Simulation summary

compound  symmetry  system  method  remark  result
(100) intermetallic Ca2Ir2Ga surface  Immm  film thickness 6.0 Å  r2SCAN  doubtful  density of states within about 0.2 eV of the Fermi energy 0.650 states/eV per atom
SnGe11  P31m  Sb substituting for Ge (site 3 of 5), 1 in 66  r2SCAN  -  a-axis length 7.066 angstrom; lattice parameter c 6.677 angstrom; avg. dopant–NN distance (4 neighbors) 2.698 angstrom; volumetric strain based on volume per atom 1.214 %
MgCd4Se5  I-4  -  LDA  -  calculated VBM–CBM gap 0.69 eV
intermetallic NbPd2Al3  P4/mmm  -  PBEsol  -  density of states within about 0.4 eV of the Fermi energy 0.373 states/eV per atom
Ba5Bi2O2  P4/mmm  -  vdW-DF-C09  -  calculated max. energy gap near EF 0.359 eV; calculated gap between the highest occupied and lowest unoccupied levels 0.359 eV
intermetallic Rh3CuGa4  P4/mmm  -  PBEsol+DMFT  -  calculated VBM–CBM gap 0.00 eV
Si2SO3  C2  -  HSE06  -  elastic Debye temperature θD 479.7 K
zirconium gallium carbide Zr5Ga2C3  C2/m  -  PBEsol  doubtful: it relaxed to a cell whose proportions differ from the given one's by over 8%  density of states within about 0.4 eV of the Fermi energy 0.345 states/eV per atom
(11-20) InSiO3 surface  P-31m  film thickness 9.5 Å  PBEsol  -  calculated VBM–CBM gap 2.40 eV
(10-10) intermetallic YZr3 surface  P6_3/mmc  film thickness 11.4 Å  r2SCAN  -  calculated VBM–CBM gap 0.00 eV
β-W-type Nb3In  -  point defect Cr_Nb, 1 out of 24  HSE06  doubtful: the cell isn't fully relaxed  density of states within about 0.4 eV of the Fermi energy 0.786 states/eV per atom; spin polarization near the Fermi level -1.09 %; total spin magnetic moment of the cell 4.663 μB; maximum local spin moment 3.865 μB
calcium iridium nickel phosphide CaIrNiP2  I-4m2  (100) surface, film thickness 5.9 Å  HSE06  -  work function Φ 3.96 eV
intermetallic Ag3GaAl2  Pmmn  neutral point defect H_i, simulation box of 24 atoms  r2SCAN+D3(BJ)-ATM+SOC  -  density of states within about 0.4 eV of the Fermi energy 0.212 states/eV per atom
(0001) hexagonal YH3O3 surface  -  film thickness 3.5 Å  SCAN  -  calculated VBM–CBM gap 5.21 eV
intermetallic Sc8RuCu2  C2/m  -  HSEsol  -  density of states within about 0.4 eV of the Fermi energy 0.452 states/eV per atom
magnesium lead tin selenide MgPbSnSe3  P3m1  (11-20) surface, film thickness 4.1 Å  PBEsol  -  electron affinity χ 3.26 eV
iridium bismuth sulfide IrBiS  Pca2_1  (100) surface, film thickness 12.3 Å  MVS  -  ionization potential (IP) 4.82 eV
(101) intermetallic Zr4Ag surface  I4/mmm  film thickness 9.4 Å  rev-vdW-DF2  doubtful: it includes the strain energy of another functional's geometry  surface energy γ 1.90 J m-2
Sc9Hf6As2N10  Cm  close pair  r2SCAN  -  density of states within about 0.4 eV of the Fermi energy 0.323 states/eV per atom
MgCuPI  Pmm2  neutral point defect V_P, 32-atom supercell, referenced to the pure elements  PET-MAD-S 1.6 (machine-learned potential)  -  ΔEf 0.47 eV
BaCu2Al3  Cmcm  Ni substituting for Cu, 1 in 8  AM05  doubtful: it includes the strain energy of another functional's geometry  substitution energy E_sub -0.57 eV
intermetallic Pd2Ag7  P-62m  neutral point defect Pd_Ag (13-fold site), Ag-rich case, periodic cell with 27 atoms  PET-OMat-S (machine-learned potential)  -  ΔEf 0.01 eV
Rh4InSe8  F-43m  (001) surface, 5.3 Å film  BEEF-vdW  -  work function Φ 5.16 eV
In6GaB3P4As6  C2  -  PBEsol  doubtful: it relaxed to a cell whose proportions differ from the given one's by over 8%  atomic volume 21.6 A^3/atom